Calculations on tetragonal Ti3Al7 (#115) with r²SCAN yield a bulk modulus of 117 GPa. With r²SCAN, we obtain for CuSc3O6 (R3) a bulk modulus of 182 GPa. With r²SCAN, we obtain for Ba6Sr21O26 (I4mm) a bulk modulus of 82 GPa. Calculations on orthorhombic HfCu6Ga2Al2Ge2 (#71) with PBEsol yield a bulk modulus of 128 GPa. Calculations on trigonal Pt2SbTe3 (#164) with LDA yield a bulk modulus of 75 GPa. With r²SCAN, we obtain for triclinic Zr32N43 (#2) a bulk modulus of 183 GPa. With r²SCAN, we obtain for ScHfCuAl3 (R3m) a bulk modulus of 115 GPa. With r²SCAN, we obtain for Ni3Cr4O9 (C2/c) a bulk modulus of 194 GPa.